Calculated properties

Formula  Symmetry  System  Method  Result
BaTiN₂  P4/nmm  -  r²SCAN+rVV10  lowest Γ-point optical vibrational wavenumber 82 cm^-1; highest Γ-point phonon frequency including LO–TO splitting 827 cm^-1; mean wavenumber of the polar vibrational modes 167 cm^-1
pyrochlore Y2Ti2O7  Fd-3m  share: 21  PBE0 with 21% exact exchange  PBE0 bandgap (21% HF exchange) 4.85 eV
La3WO6(BO3)  P63  -  HSE06 with spin-orbit coupling  uniaxial spin fraction at the CB edge (HSE06) 49 %; HSE06 spin splitting at the conduction band minimum 4 meV; energy gap Eg from the HSE06 hybrid functional with spin–orbit interaction 4.83 eV; VBM spin splitting (HSE06) 11 meV; αR (CBM, HSE06) 0.05 eV Å; HSE06-calculated overall uniaxial share of spin polarisation at the conduction band edge 49 %
NaAg₃O₂  Ibam  -  a calculation of effective masses (r²SCAN on HSE06's structure, without spin-orbit coupling)  average hole effective mass 1.15 m_e; electron density-of-states effective mass 1.08 m_e; m*e along the lightest axis 0.83 m_e; largest principal value of the conduction-band effective mass tensor 1.21 m_e; vertical energy gap from the conduction band edge to the next band up 1.24 eV; valence-band DOS effective mass 1.56 m_e